Calculated properties

r2SCAN+U gives Rb$_2$Mn$_3$O$_4$ (No. 15) a band gap pressure coefficient of 27.4 meV/GPa, a computed V(dE_g/dV) of -1.40 eV, a computed derivative of the smallest direct gap with respect to ln V of -1.91 eV, a fractional change in magnetic moment per fractional change in volume of 0.10 and a modulus of hydrostatic compression of 51.2 GPa.
DFT (r2SCAN) predicts that Bi$_2$CdO$_6$ (No. 150) has a band gap pressure coefficient of 23.6 meV/GPa, a computed V(dE_g/dV) of -2.82 eV, a computed derivative of the smallest direct gap with respect to ln V of -3.24 eV and a modulus of hydrostatic compression of 120 GPa.
r2SCAN+rVV10 gives Ba$_2$CaIn$_2$P$_4$ (No. 12) a band gap pressure coefficient of -39.1 meV/GPa, a computed V(dE_g/dV) of 1.88 eV, a computed derivative of the smallest direct gap with respect to ln V of 1.93 eV and a modulus of hydrostatic compression of 48.1 GPa.
DFT (r2SCAN) predicts that YBe$_2$B$_4$O$_8$(BO$_3$) (No. 33) has a band gap pressure coefficient of 23.4 meV/GPa, a computed V(dE_g/dV) of -2.68 eV, a computed derivative of the smallest direct gap with respect to ln V of -2.66 eV and a modulus of hydrostatic compression of 114 GPa.
r2SCAN+rVV10 gives C$_{17}$H$_{15}$BrO (No. 5) a band gap pressure coefficient of -36.3 meV/GPa, a computed V(dE_g/dV) of 0.42 eV, a computed derivative of the smallest direct gap with respect to ln V of 1.30 eV and a modulus of hydrostatic compression of 11.6 GPa.
DFT (r2SCAN) predicts that Li$_4$SrP$_2$ (No. 166) has a band gap pressure coefficient of -17.3 meV/GPa, a computed V(dE_g/dV) of 0.76 eV, a computed derivative of the smallest direct gap with respect to ln V of -1.26 eV and a modulus of hydrostatic compression of 44.1 GPa.
r2SCAN+rVV10 gives Ba$_3$Sr$_3$As$_2$P$_4$ (No. 189) a band gap pressure coefficient of 20.9 meV/GPa, a computed V(dE_g/dV) of -0.92 eV, a computed derivative of the smallest direct gap with respect to ln V of 0.07 eV and a modulus of hydrostatic compression of 44.0 GPa.
r2SCAN+rVV10 predicts that C$_{18}$H$_{13}$Br (No. 2) has a band gap pressure coefficient of -160 meV/GPa, a computed V(dE_g/dV) of 1.73 eV, a computed derivative of the smallest direct gap with respect to ln V of 1.48 eV and a modulus of hydrostatic compression of 10.8 GPa.
Experiment gives NiF2 (rutile, P42/mnm) a bulk modulus of 120.71 GPa (300 K, adiabatic, Hill average from single-crystal elastic constants, ultrasonic pulse). r2SCAN+U gives NiF2 (Pbcn) a band gap pressure coefficient of 1.2 meV/GPa, a computed V(dE_g/dV) of -0.14 eV, a computed derivative of the smallest direct gap with respect to ln V of -0.74 eV, a fractional change in magnetic moment per fractional change in volume of 0.05 and a modulus of hydrostatic compression of 118 GPa.
r2SCAN+U gives AgZnCoF6 (Cc) a band gap pressure coefficient of -80.2 meV/GPa, a computed V(dE_g/dV) of 3.69 eV, a computed derivative of the smallest direct gap with respect to ln V of 3.69 eV, a fractional change in magnetic moment per fractional change in volume of 0.14 and a modulus of hydrostatic compression of 46.1 GPa.
DFT (r2SCAN) predicts that Y$_3$ScC$_2$S$_2$ (No. 156) has a band gap pressure coefficient of -21.1 meV/GPa, a computed V(dE_g/dV) of 2.43 eV, a computed derivative of the smallest direct gap with respect to ln V of 2.31 eV and a modulus of hydrostatic compression of 115 GPa.
DFT (r2SCAN) gives Sr$_2$CaPN (No. 123) a band gap pressure coefficient of -19.8 meV/GPa, a computed V(dE_g/dV) of 1.15 eV, a computed derivative of the smallest direct gap with respect to ln V of 1.15 eV and a modulus of hydrostatic compression of 58.0 GPa.
DFT (r2SCAN) predicts that LiWSbO$_6$ (No. 60) has a band gap pressure coefficient of 35.6 meV/GPa, a computed V(dE_g/dV) of -3.18 eV, a computed derivative of the smallest direct gap with respect to ln V of -3.18 eV and a modulus of hydrostatic compression of 89.2 GPa.
DFT (r2SCAN) predicts that SrSeO$_3$ (No. 62) has a band gap pressure coefficient of -7.0 meV/GPa, a computed V(dE_g/dV) of 0.39 eV, a computed derivative of the smallest direct gap with respect to ln V of 0.61 eV and a modulus of hydrostatic compression of 55.4 GPa.
DFT (r2SCAN) gives LiLaCe$_2$N$_4$ (No. 63) a band gap pressure coefficient of -35.7 meV/GPa, a computed V(dE_g/dV) of 4.75 eV, a computed derivative of the smallest direct gap with respect to ln V of 5.09 eV and a modulus of hydrostatic compression of 133 GPa.
DFT (r2SCAN) predicts that Sr7Sn(BO3)6 (R-3) has a band gap pressure coefficient of 74.8 meV/GPa, a computed V(dE_g/dV) of -4.98 eV, a computed derivative of the smallest direct gap with respect to ln V of -4.94 eV and a modulus of hydrostatic compression of 66.5 GPa.
r2SCAN+rVV10 predicts that Sm$_3$Au$_3$Bi$_4$ (No. 220) (remark: 4f levels left out) has a band gap pressure coefficient of 26.6 meV/GPa, a computed V(dE_g/dV) of -2.14 eV, a computed derivative of the smallest direct gap with respect to ln V of -1.60 eV and a modulus of hydrostatic compression of 80.5 GPa.
DFT (r2SCAN) predicts that SrZrSi$_2$O$_7$ (No. 14) has a band gap pressure coefficient of 30.4 meV/GPa, a computed V(dE_g/dV) of -3.24 eV, a computed derivative of the smallest direct gap with respect to ln V of -3.18 eV and a modulus of hydrostatic compression of 107 GPa.
DFT (r2SCAN) gives CuFeSe$_2$ (No. 111) a band gap pressure coefficient of -59.6 meV/GPa, a computed V(dE_g/dV) of 2.37 eV, a computed derivative of the smallest direct gap with respect to ln V of 2.55 eV, a fractional change in magnetic moment per fractional change in volume of 0.24 and a modulus of hydrostatic compression of 39.8 GPa.
DFT (r2SCAN) gives Hf$_2$ON$_2$ (No. 1) a band gap pressure coefficient of -6.1 meV/GPa, a computed V(dE_g/dV) of 1.38 eV, a computed derivative of the smallest direct gap with respect to ln V of 0.80 eV and a modulus of hydrostatic compression of 226 GPa.
DFT (r2SCAN) predicts that BaPdF$_6$ (No. 166) has a band gap pressure coefficient of -0.1 meV/GPa, a computed V(dE_g/dV) of 0.01 eV, a computed derivative of the smallest direct gap with respect to ln V of -0.38 eV and a modulus of hydrostatic compression of 56.7 GPa.
r2SCAN+U gives Ba$_2$NiTe$_3$O$_{12}$ (No. 166) a band gap pressure coefficient of 45.9 meV/GPa, a computed V(dE_g/dV) of -4.26 eV, a computed derivative of the smallest direct gap with respect to ln V of -4.26 eV, a fractional change in magnetic moment per fractional change in volume of -0.08 and a modulus of hydrostatic compression of 92.8 GPa.
DFT (r2SCAN) gives Li2SrSiO4 (P3121) a band gap pressure coefficient of 40.4 meV/GPa, a computed V(dE_g/dV) of -3.88 eV, a computed derivative of the smallest direct gap with respect to ln V of -4.46 eV and a modulus of hydrostatic compression of 96.0 GPa.
r2SCAN+rVV10 gives Sr$_3$Sc$_2$Bi$_4$ (No. 12) a band gap pressure coefficient of -92.7 meV/GPa, a computed V(dE_g/dV) of 2.55 eV, a computed derivative of the smallest direct gap with respect to ln V of 1.39 eV and a modulus of hydrostatic compression of 27.6 GPa.
When B (phase not stated) is measured, the bulk modulus is 178 GPa. DFT (r2SCAN) gives alpha-B (No. 166) a band gap pressure coefficient of -13.6 meV/GPa, a computed V(dE_g/dV) of 2.92 eV, a computed derivative of the smallest direct gap with respect to ln V of 5.81 eV and a modulus of hydrostatic compression of 214 GPa.
DFT (r2SCAN) gives La$_2$SiO$_4$(CN$_2$) (No. 2) a band gap pressure coefficient of 21.3 meV/GPa, a computed V(dE_g/dV) of -1.71 eV, a computed derivative of the smallest direct gap with respect to ln V of -1.72 eV and a modulus of hydrostatic compression of 80.3 GPa.
r2SCAN+U predicts that Sr$_2$YCu$_2$MnO$_7$ (No. 46) has a band gap pressure coefficient of -0.7 meV/GPa, a computed V(dE_g/dV) of 0.08 eV, a computed derivative of the smallest direct gap with respect to ln V of -1.40 eV, a fractional change in magnetic moment per fractional change in volume of 0.13 and a modulus of hydrostatic compression of 125 GPa.
r2SCAN+U+rVV10 predicts that CoMn$_2$O$_6$ (No. 64) has a band gap pressure coefficient of -68.7 meV/GPa, a computed V(dE_g/dV) of 2.89 eV, a computed derivative of the smallest direct gap with respect to ln V of 2.04 eV, a fractional change in magnetic moment per fractional change in volume of 0.14 and a modulus of hydrostatic compression of 42.1 GPa.
r2SCAN+U gives Ba$_3$Ti$_3$O$_8$ (No. 2) a band gap pressure coefficient of 8.5 meV/GPa, a computed V(dE_g/dV) of -1.13 eV, a computed derivative of the smallest direct gap with respect to ln V of -1.16 eV, a fractional change in magnetic moment per fractional change in volume of 0.47 and a modulus of hydrostatic compression of 133 GPa.
r2SCAN+rVV10 gives PtRu$_2$(NH$_3$)$_{10}$Cl$_{10}$ (No. 12) a band gap pressure coefficient of -146 meV/GPa, a computed V(dE_g/dV) of 2.93 eV, a computed derivative of the smallest direct gap with respect to ln V of 2.93 eV and a modulus of hydrostatic compression of 20.1 GPa.
r2SCAN+rVV10 predicts that C$_{12}$H$_{14}$Cl$_4$N$_4$O$_2$Pt (No. 2) has a band gap pressure coefficient of 71.2 meV/GPa, a computed V(dE_g/dV) of -1.13 eV, a computed derivative of the smallest direct gap with respect to ln V of -1.40 eV and a modulus of hydrostatic compression of 15.8 GPa.
DFT (r2SCAN) gives Sr10Al2ClF25 (Fd-3m) a band gap pressure coefficient of 96.6 meV/GPa, a computed V(dE_g/dV) of -7.26 eV, a computed derivative of the smallest direct gap with respect to ln V of -7.25 eV and a modulus of hydrostatic compression of 75.1 GPa.